DFT results

amorphous WO3 with 4.1 OH per nm² (a model of tungsten's native oxide), reaction [C2H3O2]* + Ru(tmm)(CO)3 → [C2H3O2]Ru(tmm)(CO)2* + CO (Ru(tmm)(CO)3 = tricarbonyl(trimethylenemethane)ruthenium) at a full inhibitor layer of acetic acid (bound by AcOH + OH* → C2H3O2* + H2O; 3.4 per nm²), less one molecule per cell,, 1.46 nm² cell by HSE06-D3(BJ)//r2SCAN+rVV10 (remark: not checked against measurements; one patch of a glass that a learned potential made) -> E(adsorbed products) − E(separated reactants) 0.63 eV, reaction energy including product desorption, relative to the separated reactants 0.96 eV